DFT results

1. bare TiN(100) vs. amorphous SiO2 (4.1 OH nm⁻²), initial uptake of GaCl3 with no inhibitor, precursor partial pressure 10 Pa: transition-state theory on rev-vdW-DF2//r²SCAN+rVV10 (no better than guessing on published processes) (remark: this method missed its lab check on sticking probabilities; first steps on ideal surfaces, not a film's selectivity; one patch of a glass that a learned potential made; the slab has a lower form; this approach missed its lab check on selectivity; uptake on TiN(100) may be too high) log10 of the uptake rate on TiN(100) over that on SiO2 at 150 °C 1.0, log10 of the uptake rate on TiN(100) over that on SiO2 at 250 °C 1.5, log10 of the uptake rate on TiN(100) over that on SiO2 at 350 °C 2.0